{"formula": "Cs₂Gd₂Se₃S", "sg": "#156", "xc": "r2SCAN+rVV10", "valence-band hole effective mass within the ab plane [mₑ]": 0.67}
{"formula": "Sr2HoNbO6", "sg": "P21/c", "xc": "r2SCAN", "hole effective mass at 4° from the a axis [mₑ]": 4.9, "effective mass of holes at 4° to the ab-plane normal [mₑ]": 5.9, "b-axis hole mass m_h,b [mₑ]": 7.7}
{"formula": "MoO₃·H₂O", "sg": "#2", "xc": "r2SCAN+rVV10", "hole mass 16° off [11̄0] [mₑ]": 2.4, "hole mass 23° off [110] [mₑ]": 4.9, "effective mass of holes at 20° to the ab-plane normal [mₑ]": 11}
{"formula": "MnHPO₃", "sg": "#14", "xc": "r2SCAN+U", "effective mass of holes at 16° to the ab-plane normal [mₑ]": 14}
{"formula": "Ca(BF₄)₂", "sg": "#15", "xc": "r2SCAN", "m* of holes at 3° from the c-axis [mₑ]": 18, "b-axis hole mass m_h,b [mₑ]": 42, "effective mass of holes at 3° to the bc-plane normal [mₑ]": 43}
{"formula": "Tl₃Ni₂PaO₆", "sg": "#12", "xc": "r2SCAN+U", "m_h* (⊥ ab plane) [mₑ]": 1.3, "b-axis hole mass m_h,b [mₑ]": 1.6, "hole effective mass along a [mₑ]": 2.6}
{"formula": "LiInNb₃Cl₉", "sg": "#2", "xc": "r2SCAN", "hole mass 3° off [101] [mₑ]": 1.4, "hole mass 10° off [011] [mₑ]": 2.0, "hole mass 11° off [110] [mₑ]": 3.2}
{"formula": "In₂SnSe₃", "sg": "#11", "xc": "r2SCAN+rVV10", "effective mass of holes at 27° to the bc-plane normal [mₑ]": 0.29, "b-axis hole mass m_h,b [mₑ]": 0.74, "m*_h (∥ [101̄]) [mₑ]": 0.90}
{"formula": "Ruddlesden-Popper Ba₂ZrO₄", "xc": "r2SCAN", "valence-band hole effective mass within the ab plane [mₑ]": 3.9, "c-axis hole mass m_h,c [mₑ]": 0.99}
{"formula": "Tl₃AgMo₂O₈", "sg": "#164", "xc": "r2SCAN", "valence-band hole effective mass within the ab plane [mₑ]": 14, "c-axis hole mass m_h,c [mₑ]": 8.2}
{"formula": "LaIrO₃", "sg": "#62", "xc": "r2SCAN", "b-axis hole mass m_h,b [mₑ]": 1.0, "c-axis hole mass m_h,c [mₑ]": 1.7, "hole effective mass along a [mₑ]": 2.4}
{"formula": "Ni3(PO4)2·8H2O", "sg": "C2/m", "xc": "r2SCAN+U+rVV10", "m* of holes at 4° from the c-axis [mₑ]": 5.2, "effective mass of holes at 4° to the bc-plane normal [mₑ]": 25}